Q: What does r²SCAN give for vanadium selenide (VSe) in #194 ((0001) plane strained biaxially by -2.4%, remaining dimensions unchanged) (remark: not the ground state)?
A: The net magnetic moment μ is 1.49 μ_B/atom.

Task: estimate the PBEsol result for manganese rhodium germanide (Mn2RhGe) in #123.
Answer: net magnetic moment μ 1.31 μ_B/atom

Q: What does r2SCAN+rVV10 give for Mn3Pt intermetallic in #194 (keeping the Mn3Pb lattice)?
A: The net magnetic moment μ is 3.24 μ_B/atom.

Q: What does HSE06 give for Fe2RuZn3 intermetallic in #123 (remark: doubtful: the cell isn't fully relaxed)?
A: The net magnetic moment μ is 1.09 μ_B/atom.

Task: estimate the r²SCAN result for KErTe2 in R-3m (remark: doubtful: the cell isn't fully relaxed).
Answer: net magnetic moment μ 0.75 μ_B/atom

Q: What does HSE06 give for Co2FeZn intermetallic in #123 (remark: doubtful: it relaxed to a cell whose proportions differ from the given one's by over 8%)?
A: The net magnetic moment μ is 1.80 μ_B/atom.

Q: What does vdW-DF-C09 give for CoAg5 intermetallic in #123?
A: The net magnetic moment μ is 0.29 μ_B/atom.

Task: estimate the PBEsol result for AsFe4Sb in #74.
Answer: net magnetic moment μ 1.36 μ_B/atom

Task: estimate the HISS result for Fe2GeSiY in #107 (remark: doubtful: it relaxed to a cell whose proportions differ from the given one's by over 8%).
Answer: net magnetic moment μ 1.11 μ_B/atom

Task: estimate the r2SCAN+SOC result for sodium titanium chromium sulfide (Na2TiCrS4) in #10.
Answer: net magnetic moment μ 0.50 μ_B/atom

Task: estimate the PBEsol+SOC result for Ti3RhCo2 in P4/mmm (remark: doubtful).
Answer: net magnetic moment μ 0.13 μ_B/atom

Task: estimate the BEEF-vdW result for niobium iron cobalt silicide (NbFeCoSi) in #216.
Answer: net magnetic moment μ 0.50 μ_B/atom

Task: estimate the PBEsol result for CoNiAl2 in Cm (on the lattice of PtNiAl2).
Answer: net magnetic moment μ 0.11 μ_B/atom

Task: estimate the r²SCAN result for LaBiRuAlO6 in R3 (at 12 GPa).
Answer: net magnetic moment μ 0.10 μ_B/atom

Task: estimate the optPBE-vdW result for chromium aluminum gallium sulfide (Cr2AlGaS6) in #8.
Answer: net magnetic moment μ 0.60 μ_B/atom

Q: What does LDA give for yttrium rhodium cobalt phosphide (YRhCoP2) in #119 (keeping the CaRhCoP2 lattice)?
A: The net magnetic moment μ is 0.00 μ_B/atom.

Q: What does r²SCAN give for CaEu2La3Zn3In3 in Imm2?
A: The net magnetic moment μ is 1.22 μ_B/atom.

Task: estimate the PBEsol+SOC result for Mg3Ti4Al in P4/mmm (on the lattice of Mg3Sc4Al) (remark: doubtful).
Answer: net magnetic moment μ 0.11 μ_B/atom

Q: What does BEEF-vdW give for CN2Ni in #187 (P = 4 GPa)?
A: The net magnetic moment μ is 0.00 μ_B/atom.

Q: What does r2SCAN+rVV10 give for NiCoS2 in P-4m2 (+0.5% uniaxial strain along [100])?
A: The net magnetic moment μ is 0.00 μ_B/atom.

Q: What does PBEsol give for NiAl7 in Fm-3m (on the lattice of TiAl7)?
A: The net magnetic moment μ is 0.00 μ_B/atom.

Q: What does PBEsol give for NiCoAl in Cmcm?
A: The net magnetic moment μ is 0.50 μ_B/atom.

Task: estimate the HISS result for Co2PtNi intermetallic in #139 (-1% (100) biaxial strain).
Answer: net magnetic moment μ 1.44 μ_B/atom

Q: What does WC give for titanium niobium cobalt silicide (TiNbCoSi2) in #119?
A: The net magnetic moment μ is 0.36 μ_B/atom.